{"formula": "amorphous InGaZnO4 of low density (5.53 g/cm³)", "case": "In atom (neighbours O at 2.01, 2.11, 2.16, 2.17 and 2.22 Å; nearest metal Ga at 2.93 Å; 5.87 Å from the defect) at an O vacancy holding one H (charge 0; as H on metal; the missing O was bonded to 1 In, 1 Ga and 1 Zn; nearest metals Ga at 1.7 Å, Zn at 2.2 Å, In at 2.3 Å, Ga at 2.8 Å and Ga at 3.3 Å)", "xc": "HSE06 on r2SCAN geometries", "remark": "a learned potential made the glass; it may ionize in a larger cell; this form is never the stable one in HSE06", "s contribution to the local spin moment in the PAW sphere [electrons]": 0.006, "spin-up minus spin-down p occupancy of the atom's PAW sphere [electrons]": 0.002, "n_d↑ − n_d↓ in the atom's PAW sphere [electrons]": 0.001}
{"formula": "amorphous In-Ga-Zn oxide (In:Ga:Zn = 1:3:6)", "case": "O atom (neighbours Zn at 1.85 Å (which has 3 O), In at 2.07 Å (4 O), Zn at 2.16 Å (4 O), Zn at 2.18 Å (5 O); 3.18 Å from the defect) at an O vacancy holding one H (charge 0; as H on metal; the missing O was bonded to 2 Ga and 2 Zn; nearest metals Ga at 1.8 Å, Ga at 2.1 Å, Zn at 2.5 Å, Zn at 2.9 Å and Zn at 2.9 Å)", "xc": "r²SCAN", "remark": "a learned potential made the glass; this form is never the stable one in HSE06", "s contribution to the local spin moment in the PAW sphere [electrons]": 0.005, "spin-up minus spin-down p occupancy of the atom's PAW sphere [electrons]": 0.076}
{"formula": "amorphous oxide with a metal composition of In:Ga:Zn = 1:4:1", "case": "O atom (neighbours Ga at 1.98 Å (which has 6 O), Ga at 1.99 Å (4 O), In at 2.12 Å (4 O), In at 2.20 Å (5 O); 2.56 Å from the defect) at an O vacancy holding one H (charge 0; as H on metal; the missing O was bonded to 1 In and 2 Ga; nearest metals Ga at 1.7 Å, Ga at 2.1 Å, In at 3.0 Å, Ga at 3.2 Å and Ga at 3.3 Å)", "xc": "r²SCAN", "remark": "a learned potential made the glass; it may ionize in a larger cell; this form is never the stable one in HSE06", "s contribution to the local spin moment in the PAW sphere [electrons]": 0.011, "spin-up minus spin-down p occupancy of the atom's PAW sphere [electrons]": 0.065}
{"formula": "amorphous In-Ga-Zn oxide (In:Ga:Zn = 3:2:1)", "case": "O atom (neighbours Ga at 1.94 Å (which has 5 O), Ga at 1.96 Å (4 O), In at 2.20 Å (4 O), In at 2.54 Å (6 O); 2.74 Å from the defect) at an O vacancy with one H 2.8 Å away (charge 0; as H on metal; the missing O was bonded to 1 In, 1 Ga and 2 Zn; the metals nearest to the vacant site are Ga at 2.0 Å, In at 2.0 Å, Zn at 2.2 Å, Zn at 2.5 Å and In at 3.6 Å)", "xc": "r²SCAN", "remark": "a learned potential made the glass; it may ionize in a larger cell; this form is never the stable one in HSE06", "s contribution to the local spin moment in the PAW sphere [electrons]": 0.013, "spin-up minus spin-down p occupancy of the atom's PAW sphere [electrons]": 0.081}
{"formula": "amorphous oxide with a metal composition of In:Ga:Zn = 1:1:2", "case": "O atom (neighbours Zn at 1.96 Å (which has 3 O), Zn at 2.02 Å (4 O), In at 2.19 Å (6 O), Ga at 2.23 Å (6 O), In at 2.37 Å (4 O); 3.15 Å from the defect) at an O vacancy with one H 3.1 Å away (charge 0; as H on metal; the missing O was bonded to 2 Ga and 1 Zn; the metals nearest to the vacant site are In at 1.9 Å, Zn at 2.2 Å, Ga at 2.7 Å, In at 3.0 Å and Ga at 3.1 Å)", "xc": "r²SCAN", "remark": "a learned potential made the glass; it may ionize in a larger cell; this form is never the stable one in HSE06", "s contribution to the local spin moment in the PAW sphere [electrons]": 0.011, "spin-up minus spin-down p occupancy of the atom's PAW sphere [electrons]": 0.087}
{"formula": "amorphous oxide with a metal composition of In:Ga:Zn = 2:1:3", "case": "Zn atom (neighbours O at 1.89, 1.93, 2.10 and 2.12 Å; nearest metal Zn at 2.89 Å; 2.23 Å from the defect) at an O vacancy holding one H (charge 0; as H on metal; the missing O was bonded to 1 In and 2 Zn; nearest metals Zn at 1.9 Å, In at 2.2 Å, Zn at 2.2 Å, In at 2.8 Å and Zn at 3.1 Å)", "xc": "HSE06 on r2SCAN geometries", "remark": "a learned potential made the glass; it may ionize in a larger cell; this form is never the stable one in HSE06", "s contribution to the local spin moment in the PAW sphere [electrons]": 0.006, "spin-up minus spin-down p occupancy of the atom's PAW sphere [electrons]": 0.018, "n_d↑ − n_d↓ in the atom's PAW sphere [electrons]": 0.017}
{"formula": "non-crystalline Ga-Zn oxide of metal composition Ga:Zn = 1:1", "case": "H atom (neighbours Zn at 1.62 Å (which has 3 O), Zn at 1.70 Å (3 O); nearest O at 2.59 and 2.84 Å) at an O vacancy holding one H (charge 0; as H on metal; the missing O was bonded to 1 Ga and 2 Zn; nearest metals Zn at 1.6 Å, Ga at 1.9 Å, Zn at 1.9 Å, Ga at 3.3 Å and Ga at 3.4 Å)", "xc": "LAK on r2SCAN geometries", "remark": "a learned potential made the glass; this form is never the stable one in HSE06", "s contribution to the local spin moment in the PAW sphere [electrons]": 0.041}
{"formula": "non-crystalline In-Ga oxide of metal composition In:Ga = 1:2", "case": "Ga atom (neighbours O at 1.81, 1.86 and 1.89 Å; nearest metal Ga at 3.00 Å; 1.82 Å from the defect) with the most spin in its sphere at an O vacancy with one H 2.5 Å away (charge 0; as H on metal; the missing O was bonded to 1 In and 3 Ga; the metals nearest to the vacant site are Ga at 1.8 Å, Ga at 2.0 Å, Ga at 2.3 Å, In at 2.6 Å and Ga at 3.2 Å)", "xc": "r²SCAN", "remark": "a learned potential made the glass; this form is never the stable one in HSE06", "s contribution to the local spin moment in the PAW sphere [electrons]": 0.108, "spin-up minus spin-down p occupancy of the atom's PAW sphere [electrons]": 0.113, "n_d↑ − n_d↓ in the atom's PAW sphere [electrons]": 0.006}
{"formula": "amorphous oxide with a metal composition of In:Ga:Zn = 1:2:1", "case": "O atom (neighbours In at 2.11 Å (which has 5 O), Zn at 2.13 Å (5 O), In at 2.16 Å (5 O), In at 2.23 Å (6 O); 3.18 Å from the defect) at an O vacancy holding one H (charge 0; as H on metal; the missing O was bonded to 1 In, 2 Ga and 1 Zn; nearest metals Ga at 1.8 Å, In at 1.9 Å, Zn at 2.6 Å, Ga at 2.6 Å and In at 3.6 Å)", "xc": "HSE06 on r2SCAN geometries", "remark": "a learned potential made the glass; this form is never the stable one in HSE06", "s contribution to the local spin moment in the PAW sphere [electrons]": 0.003, "spin-up minus spin-down p occupancy of the atom's PAW sphere [electrons]": 0.049}
{"formula": "amorphous oxide with a metal composition of In:Ga:Zn = 4:2:3", "case": "In atom (neighbours O at 2.08, 2.11, 2.15, 2.17 and 2.20 Å; nearest metal Zn at 3.12 Å; 2.37 Å from the defect) at an O vacancy with one H 3.1 Å away (charge 0; as H on metal; the missing O was bonded to 1 In, 1 Ga and 2 Zn; the metals nearest to the vacant site are Zn at 1.9 Å, In at 2.2 Å, In at 2.4 Å, Ga at 2.7 Å and Ga at 3.4 Å)", "xc": "LAK on r2SCAN geometries", "remark": "a learned potential made the glass; it may ionize in a larger cell; this form is never the stable one in HSE06", "s contribution to the local spin moment in the PAW sphere [electrons]": 0.005, "spin-up minus spin-down p occupancy of the atom's PAW sphere [electrons]": 0.000, "n_d↑ − n_d↓ in the atom's PAW sphere [electrons]": 0.001}